Calculated properties

ordered YSc0.5In0.5N2 [#123] / vdW-DF3-opt1 / incompressibility: 175 GPa
ordered Ba0.5Ca0.5ZnSn [#164] / vdW-DF3-opt2 / mean atomic volume: 26.9 Å³ per atom
ordered Mg0.2Zn0.8Te0.6Se0.4 [#1] / r²SCAN / mean high-frequency relative permittivity: 6.737 / directionally averaged long-wavelength refractive index: 2.596
NaLi2BrI2 [I4/mmm], at 4 GPa / r²SCAN / calculated smallest valence-to-conduction band gap at the same k-point: 5.381 eV
BeO [#87] / HSE / calculated band gap Eg: 8.35 eV [lab value: BeO (P63mc): band gap 10.6 eV]
ordered ZnS0.2Se0.8 [#160], +1.2% biaxial strain in the (11-20) plane / GGA-PBEsol (remark: doubtful) / mean high-frequency relative permittivity: 7.205 / directionally averaged long-wavelength refractive index: 2.684
BaSrMgB2O6 [Cm] / GGA-PBEsol / incompressibility: 96 GPa
YAlF6 [#225], -1.5% biaxial strain in the (001) plane / PET-OMat-S (machine-learned potential) / E_strained − E_unstrained: 6.091 meV atom⁻¹ / average of the two in-plane principal stresses (tension taken as positive): -4.202 GPa
Ca2Os2Ge2C [#12] / HSE / calculated band gap Eg: 0.00 eV
half-Heusler ErPtBi, on the lattice of ErPtSb / GGA-PBEsol / magnetization M: 0.92 μB/atom
LaYC4 [#65] / TPSS / DOS near EF (about ±0.4 eV): 0.309 states/eV per atom
GaAl2BP4 [#156], +1% biaxial strain in the (0001) plane / GGA-PBEsol / mean atomic volume: 18.4 Å³ per atom
LaPd2Ga [#166] / r²SCAN / density: 8.437 g/cm3 / mean distance to the closest neighbouring atom: 2.734 Å / lattice parameter a: 4.409 Å / c-axis length: 14.78 Å / mean distance between the palladium site and the 10 closest atoms: 2.886 Å
Pd6GeSi2 [#174] / GGA-PBEsol / E_f: -0.72 eV per atom
Sc4MgAg [#123] / MACE-MPA-0 (machine-learned potential) / modulus of rigidity (Hill average): 24.99 GPa / isotropic Young's modulus in the Voigt–Reuss–Hill (VRH) scheme: 64.19 GPa / elastic stiffness coefficient c11: 80.23 GPa / elastic stiffness coefficient c12: 21.81 GPa / elastic stiffness coefficient c13: 45.24 GPa / elastic stiffness coefficient c33: 61.86 GPa
Sn2GeSi [Pmm2], at 2 GPa / r²SCAN / DOS near EF (about ±0.2 eV): 0.030 states/eV per atom